Calculated properties

According to r²SCAN ΔSCF on r²SCAN+rVV10 geometries, a Cl atom (in Cl3Hf; bonded to Hf, and to Hf of the surface) of reacted HfCl4 (split into Cl3Hf (on Hf and O) and Cl (on Hf)) on bare amorphous HfO₂ substrate (θ = 0.84 nm⁻²) (remark: not checked against measurements; one small patch, and a learned potential made the glass; other products may be lower) has a core-level Cl 2p3/2 binding-energy shift (relative to Cl bonded to Hf in gaseous HfCl4) of -1.11 eV, an initial-state part of the Cl 2p3/2 shift (relative to Cl bonded to Hf in gaseous HfCl4) of 0.09 eV and a final-state (screening) part of the Cl 2p3/2 shift (relative to Cl bonded to Hf in gaseous HfCl4) of -1.20 eV.